Pt2IrSi3 [P4/mmm, No. 123] was studied in DFT (PBEsol), where its formation enthalpy equals -0.29 eV per atom.

BaInAs [P3m1, No. 156] was studied in RPA@r2SCAN, where its formation enthalpy equals -0.82 eV per atom.

Zr2V3Ir [R-3m, No. 166] was studied in vdW-DF-cx, where its formation enthalpy equals -0.45 eV per atom.

Within DFT (PBEsol), Ta2Mo3 [Fmmm, No. 69] is found to have a formation enthalpy of -0.06 eV per atom.

Na2Al2Po3Te [Fmm2, No. 42] was studied in PET-MAD-S 1.6 (machine-learned potential), where its formation enthalpy equals -0.66 eV per atom.

Ag2LaAs2 [P-3m1, No. 164] was studied in SevenNet-l3i5 (machine-learned potential), where its formation enthalpy equals -0.62 eV per atom.

PdPt2Sn4 [Cm, No. 8] was studied in AM05 (remark: doubtful: it includes the strain energy of another functional's geometry), where its formation enthalpy equals -0.45 eV per atom.

Within DFT (PBEsol), ScAlCO [P63mc, No. 186] is found to have a formation enthalpy of -1.78 eV per atom.

KAg2PSe4 [I-42m] was studied in SevenNet-l3i5 (machine-learned potential), where its formation enthalpy equals -0.40 eV per atom.

Cs2InCl5 [I4mm, No. 107] was studied in DFT (PBEsol), where its formation enthalpy equals -1.67 eV per atom.

Ti4SiO [P2/m, No. 10] was studied in HSE06 hybrid DFT, where its formation enthalpy equals -0.99 eV per atom.

Experiment gives PdAl (phase not stated) a formation enthalpy of -180 kJ/mol. Within rSCAN, B2 PdAl [Pm-3m, No. 221] (remark: doubtful: it includes the strain energy of another functional's geometry) is found to have a formation enthalpy of -0.88 eV per atom.

K2CdSiS4 [I-42m] was studied in DFT (PBEsol), where its formation enthalpy equals -1.00 eV per atom.

MoNi3 [P63/mmc] was studied in HSE06 hybrid DFT, where its formation enthalpy equals 0.16 eV per atom.

BaIr [R-3m] was studied in PET-OMat-S (machine-learned potential), where its formation enthalpy equals -0.22 eV per atom.

Within r2SCAN meta-GGA, CaIr2SiSn [I4mm] is found to have a formation enthalpy of -0.74 eV per atom.